First-principles data

Task: estimate the transition-state theory on r2SCAN+rVV10 result for a single Mo atom adsorbed on a pseudomorphic Zn bilayer on Cu(111) (remark: not checked against measurements; the adatom is metastable, as it's lower once it enters or rearranges the surface; functionals disagree on its spin; the added element's arrangement is assumed).
Answer: rate per path of hopping in the easiest direction (25 °C) 4.5e+11 s⁻¹